Simulation summary

Compound; Space group; System; Functional; Remark; Result
InBr3; R-3; Zn on In's site; r2SCAN+rVV10 with HSE06 band edges; -; "ZPL energy for electron capture by the 0 charge state 2.88 eV; structural relaxation energy after a defect of charge 0 captures an electron 1.13 eV; mean phonon energy ħω for electron capture at q = 0 18 meV; lower bound on the Huang–Rhys factor S for electron capture in charge state 0 64.0; classical barrier for nonradiative electron capture in the 0 charge state 0.67 eV; peak photon energy emitted if electron capture by the 0 charge state is radiative 1.75 eV"
SnCuF₆; P1̄; (101̄) slab, outermost layer a half layer of F, subsurface 2 F and CuSn; r2SCAN; -; out-of-plane displacement of outer fluorine atoms (positive away from the slab centre) 0.07 Å
Bi6HfO8(PO4)2; C2; O vacancy, site 2b at 0 0.76 0.5, in the growth that favours it most; r2SCAN with HSE06 band edges; further charges may be stable; "formation energy (charge +2, Fermi level at VBM) -3.76 eV; formation energy (charge +1, Fermi level at VBM) -0.74 eV; formation energy (charge 0, Fermi level at VBM) 1.75 eV"
Ca₄As₃; Pbam; Sn dopant on an As site, 4f site at (0, 0.5, 0.12); DD-RSH-CAM; further charges may be stable; "(0/-) level relative to the valence band maximum 0.26 eV; (0/-) level's depth below the conduction band minimum 0.98 eV"
titanite-type CaGe₂O₅; C2/c; N dopant on an O site, 8f (0.19, 0.44, 0.93); r2SCAN with HSE06 band edges; -; "ZPL energy for electron capture by the 0 charge state 2.51 eV; structural relaxation energy after a defect of charge 0 captures an electron 1.39 eV; mean phonon energy ħω for electron capture at q = 0 57 meV; lower bound on the Huang–Rhys factor S for electron capture in charge state 0 24.4; classical barrier for nonradiative electron capture in the 0 charge state 0.23 eV; peak photon energy emitted if electron capture by the 0 charge state is radiative 1.12 eV"
Si₀.₆₃₃Tc₀.₃₆₇C; F4̄3m; disordered solid solution; r2SCAN; -; heat of formation 0.21 eV per atom
LiSbF₆; R3̄; Li interstitial; HSE06; further charges may be stable; "(+/0) level relative to the valence band maximum 6.54 eV; (+/0) level's depth below the conduction band minimum 1.22 eV"
AuGaS2; Cc; S vacancy, site 4a at 0.26 0.17 0.77; DD-RSH-CAM; further charges may be stable; "(2+/0) level relative to the valence band maximum 0.28 eV; (2+/0) level's depth below the conduction band minimum 2.32 eV; (0/-) level relative to the valence band maximum 1.84 eV; (0/-) level's depth below the conduction band minimum 0.76 eV; (-/2-) level relative to the valence band maximum 2.54 eV; (-/2-) level's depth below the conduction band minimum 0.06 eV"
Ba7Zr(BO3)6; R-3; Nb on Zr's site; r2SCAN with HSE06 band edges; further charges may be stable; "number of unpaired electrons per defect of charge +1 0.00; number of unpaired electrons per defect of charge 0 1; number of unpaired electrons per defect of charge -1 2"
Li₃SbS₃; Pna2₁; (100) slab, outermost layer S, subsurface Li; r2SCAN; -; out-of-plane displacement of outer sulfur atoms (positive away from the slab centre) -0.03 Å
MnAl₀.₂₅Ir₀.₇₅; P4/mmm; disordered solid solution; r2SCAN; -; "avg. NN spacing (Mn–Al) 2.70 Å; avg. NN spacing (Mn–Ir) 2.67 Å; mean separation between nearest-neighbor aluminum atoms 2.88 Å; avg. NN spacing (Al–Ir) 2.67 Å; mean separation between nearest-neighbor iridium atoms 2.76 Å"
C₉H₄ClErN₂O₈; P1̄; -; r2SCAN+rVV10; -; heat of formation -0.64 eV per atom
Zn₂Cu₂Ca₃As₄; P3̄m1; C dopant on an As site, Wyckoff position 2d (1/3, 2/3, 0.39); DD-RSH-CAM; -; "(0/-) level relative to the valence band maximum 0.00 eV; (0/-) level's depth below the conduction band minimum 0.77 eV"
MnSrF₄; I4₁/a; (001) slab, outermost layer 2 F, subsurface SrMn, from the bulk band edges; r2SCAN+U; -; VBM depth below vacuum 7.06 eV
MgSc₂Si₂; P4/mbm; (100) slab, outermost layer a half layer of Mg, subsurface Si; r2SCAN; -; specific surface energy 1.51 J/m^2
Ti₂RbBr₉; P2/c; Ga dopant on a Ti site; r2SCAN+rVV10 with HSE06 band edges; -; "ZPL energy for electron capture by the 0 charge state 1.70 eV; structural relaxation energy after a defect of charge 0 captures an electron 0.86 eV; mean phonon energy ħω for electron capture at q = 0 19 meV; lower bound on the Huang–Rhys factor S for electron capture in charge state 0 45.9; classical barrier for nonradiative electron capture in the 0 charge state 0.20 eV; peak photon energy emitted if electron capture by the 0 charge state is radiative 0.84 eV"
Ta3AlC2; P63/mmc; dilute La solute; r2SCAN; it replaces Ta; "dissolution energy at saturation 3.87 eV; volume change of the host lattice 14.4 Å³ per solute atom"
ordered Ga₀.₅Al₁.₅O₃; R3̄; Mg dopant on an Al site, 6c position, (x, y, z) = (0, 0, 0.43), growth chemical potentials minimizing the defect's E_form; r2SCAN with HSE06 band edges; further charges may be stable; "formation energy (charge 0, Fermi level at VBM) 2.02 eV; formation energy (charge -1, Fermi level at VBM) 3.54 eV"
Al0.867V0.133Sb; F-43m; random alloy; r2SCAN+rVV10; -; "alloy formation energy relative to the end members 3.5 meV/atom; enthalpic interaction parameter 0.060 eV per shared site; net spin magnetization 0.13 Bohr magnetons per atom; crystallographic density Dx 4.30 g/cc; excess volume relative to Vegard's law 0.3 %"
X2-Y₂SiO₅; -; Mg dopant on an Y site, 8f (0.14, 0.12, 0.84); r2SCAN with HSE06 band edges; further charges may be stable; "(0/-) level relative to the valence band maximum 1.67 eV; (0/-) level's depth below the conduction band minimum 4.84 eV"
zinc-blende ZnSe; F4̄3m; In dopant on a Zn site, in the growth limit that most favours this defect; r2SCAN with HSE06 band edges; -; midgap formation energy 0.10 eV
Mg₂OSe; Pmmn; F dopant on a Se site, in the growth limit that most favours this defect; r2SCAN with HSE06 band edges; -; "formation energy (charge +1, Fermi level at VBM) -1.20 eV; formation energy (charge 0, Fermi level at VBM) 1.80 eV; formation energy (charge -1, Fermi level at VBM) 4.96 eV"
La₂BaS₄; Pnma; (001) slab, outermost layer S, subsurface S and Ba; r2SCAN+rVV10; -; isotropic surface stress f (tensile positive) 0.1 N/m
ordered Mg₀.₈Hg₀.₂S; R3m; N dopant on a S site, 3a position (0, 0, 0.15), optimal growth conditions for forming this defect; r2SCAN with HSE06 band edges; further charges may be stable; "formation energy (charge +1, Fermi level at VBM) 4.33 eV; formation energy (charge 0, Fermi level at VBM) 4.21 eV; formation energy (charge -1, Fermi level at VBM) 4.59 eV"
stannite Cu2CdSnSe4; I-42m; Cu on Cd's site, in the growth that favours it most; r2SCAN with HSE06 band edges; -; "formation energy (charge 0, Fermi level at VBM) 0.62 eV; formation energy (charge -1, Fermi level at VBM) 0.66 eV"
ScLaSb; I4/mmm; (101) slab, outermost layer a half layer of Sc, subsurface La; r2SCAN+rVV10; -; specific surface energy 1.27 J/m^2
Sn₄CaSr₃O₁₂; Pm; (010) slab, outermost layer 2 O, subsurface 2 Sn and, on the other side, outermost layer Sr₂O₂, subsurface 2 O; r2SCAN; -; "averaged surface energy E_surf 1.33 J/m^2; unoccupied surface-state depth (Ec − Ess) 0.95 eV; azimuthally averaged mean surface stress (tensile > 0) 2.2 N/m"
Ba₂P₂Se₆; P2₁/c; Se vacancy, on the 4e position, fractional coordinates 0.33, 0.52, 0.26; DD-RSH-CAM; -; "(2+/+) level relative to the valence band maximum 0.41 eV; (2+/+) level's depth below the conduction band minimum 3.21 eV; (+/0) level relative to the valence band maximum 0.66 eV; (+/0) level's depth below the conduction band minimum 2.96 eV"
InAgTeS; Cc; (110) slab, outermost layer Ag, subsurface Te and, on the other side, outermost layer Te, subsurface In; r2SCAN+rVV10; -; "averaged surface energy E_surf 0.44 J/m^2; azimuthally averaged mean surface stress (tensile > 0) 0.5 N/m"
γ-Ca₂SiO₄; Pnma; F dopant on an O site, 4c site (0.04, 0.25, 0.7); r2SCAN with HSE06 band edges; -; "ZPL (h⁺ capture at q = -1) 4.31 eV; structural relaxation energy after a defect of charge -1 captures a hole 1.62 eV; average vibrational quantum for hole capture by a center of charge -1 66 meV; classical activation energy for non-radiative capture of a hole by the defect with charge -1 1.12 eV; peak photon energy emitted if hole capture by the -1 charge state is radiative 2.69 eV; PL band width W(300 K) for hole capture by the -1 state 0.83 eV"
Mo2SeS3; P3m1; -; r2SCAN+rVV10; -; "formation energy relative to the convex hull 7 meV/atom; crystal binding energy relative to isolated atoms 4.91 eV per atom; crystallographic density Dx 5.44 g/cc"
WSr₃N₄; Pmn2₁; W vacancy, in the growth limit that most favours this defect; r2SCAN with HSE06 band edges; -; formation energy (charge -3, Fermi level at VBM) 12.21 eV